Within DFT (PBE), the (100) facet of Mo2CoS4 (space group #12) (film thickness 16.9 Å) is found to have a mean density of states in a window of roughly ±0.2 eV centred on EF of 0.605 states/eV per atom.
Within DFT (PBEsol), the point defect Hg_Li in ferroelectric lithium tantalate (on 1 of 8 sublattice sites) is found to have a length of lattice vector a of 5.259 angstrom, a cell length c of 13.79 angstrom, a ⟨dNN⟩ (dopant site, 6-fold coordination) of 2.552 angstrom and a ΔV_atom/V_atom of 4.603 %.
Pt3NiSi4 (space group #36) was studied in DFT (PBE), where its atomic volume equals 14.7 Å³/atom.
HgPBr (space group #8) was studied in DFT-LDA, where its mean density of states in a window of roughly ±0.2 eV centred on EF equals 0.133 states/eV per atom.
Within rSCAN, InAlGa2O6 (space group #146) is found to have a calculated VBM–CBM gap of 3.59 eV.
Within DFT (PBE), a neutral Ta-on-Nb antisite in TaNbP2 (space group Imm2) (36-atom cell, from the pure elements) (remark: doubtful: it includes the strain energy of another functional's geometry) is found to have a ΔEf of 0.17 eV.
Within DFT (PBE), GdLi (space group #221) (remark: doubtful) is found to have a mean density of states in a window of roughly ±0.2 eV centred on EF of 1.462 states/eV per atom and a DOS spin polarization near EF of -23.30 %.
Na3VO4 (space group I-42m) was studied in r2SCAN meta-GGA, where its calculated VBM–CBM gap equals 4.33 eV.
The point defect V_Co[0] in Heusler Co2MnGa (space group #225) (cell size N_atoms = 32) was studied in DFT (PBEsol), where its mean density of states in a window of roughly ±0.4 eV centred on EF equals 0.855 states/eV per atom, its DOS spin polarization near EF equals 43.91 % and its maximum local spin moment equals 2.742 Bohr magnetons.
A nanosheet of WMoTe4 (space group #51) (2-layer slab) was studied in rSCAN (remark: doubtful), where its effective mass of electrons equals 1.19 m0.
The (10-11) facet of ilmenite LN (film thickness 4.3 Å) was studied in HSE06@PBE, where its CBM depth below vacuum equals 3.26 eV. In experiments on LiNbO3 (R3c), the electron affinity is 1.5 eV.
The (110) facet of PbSn4Se5 (space group #139) (film thickness 6.0 Å) was studied in DFT (PBEsol), where its avg. NN distance rNN equals 2.743 angstrom, its geometric slab thickness excluding atomic radii equals 2.892 angstrom and its minimum atomic pair distance r_min equals 2.722 angstrom.
Within r2SCAN meta-GGA, the (11-20) facet of silver subfluoride (Ag2F) (space group #164) (film thickness 5.9 Å) is found to have a mean density of states in a window of roughly ±0.2 eV centred on EF of 0.142 states/eV per atom.
A nanosheet of Ge2SeS was studied in DFT (PBE) (remark: doubtful: it includes the strain energy of another functional's geometry), where its alloy formation energy referenced to the corresponding GeSe and GeS sheets equals 2.129 meV per atom.
Within r2SCAN meta-GGA, H substituting for O (1-fold site) in Zn4SnSiO8 (space group F-43m) (1 in 32) is found to have a substitution energy E_sub of 4.81 eV.
Within DFT (PBEsol), the (001) surface of C54 TiSi2 (space group Fddd) (12.7 Å film) is found to have a mean density of states in a window of roughly ±0.2 eV centred on EF of 0.562 states/eV per atom.